DFT results

Task: estimate the r²SCAN+rVV10 result for a single Ir adatom at a close-packed step of Cu(100) (remark: this method missed its lab check on metal adatoms; one such structure, met by chance).
Answer: free-atom-referenced adsorption energy once the atom has entered or restructured the surface -6.385 eV

Q: What does DFT (PBEsol) give for a single W adatom at an A step (with a square microfacet) of Ru(0001) (remark: the same calculation in r2SCAN+rVV10 missed its lab check on metal adatoms; one such structure, met by chance)?
A: The free-atom-referenced adsorption energy once the atom has entered or restructured the surface is -8.918 eV.